When the (100) Co₂Zn₂Ga surface (space group P4/mbm) (5.9 Å thick film) is calculated with HSE06, the magnetic moment is 0.68 μB/atom.

We ran B3LYP on a lead atom occupying a tin lattice site in Ag₂ZnSnS₄ (space group I4̄2m) (substituted fraction x = 1/4) and found that its calculated widest gap near the Fermi level is 1.157 eV and its calculated gap between filled and empty levels is 1.157 eV.

When YPd4Al3 (space group R-3m) is calculated with r2SCAN+SOC, the density of states within about 0.4 eV of the Fermi level is 0.384 states/eV per atom.

When a neutral Zn vacancy (4-fold site) in ZnV2O4 (space group R3m) (28-atom cell, from the pure elements) is calculated with HSE06 (remark: doubtful: it includes the strain energy of another functional's geometry), the formation energy is 2.54 eV.

When Ru₄CuAl₅ (space group P4/m) is calculated with SevenNet-0 (machine-learned potential), the bulk modulus is 162 GPa.

When a lead atom occupying a silicon lattice site (5-fold site) in CaCu₄Si₃ (space group P4/mmm) (substituted fraction x = 1/12) is calculated with PBEsol, the density of states within about 0.4 eV of the Fermi level is 0.344 states/eV per atom.

We ran PBEsol on the (010) LaCo₂Ga₅ surface (space group Immm) (6.8 Å thick film) and found that its surface energy is 1.43 J/m2.

When RuSn₂ (space group I4/mcm) is calculated with HSEsol+SOC, the density of states within about 0.4 eV of the Fermi level is 0.459 states/eV per atom.

When InGaAl₃O₈ (space group Cm) is calculated with r2SCAN+D4, the density of states within about 0.4 eV of the Fermi level is 0.415 states/eV per atom.

We ran PBEsol on a neutral S vacancy (site 2 of 5) in a sheet of WMo2S5Te (27-atom cell) (remark: doubtful) and found that its electron affinity is 4.03 eV.

We ran SevenNet-0 (machine-learned potential) on Mg₃Cd₃SSe₅ (space group Cm) and found that its volume is 27.8 Å³/atom.

We ran r2SCAN on HfW2TiO8 (space group Cmm2) and found that its lattice constant a is 6.822 Å, its lattice constant b is 6.854 Å and its lattice constant c is 5.858 Å.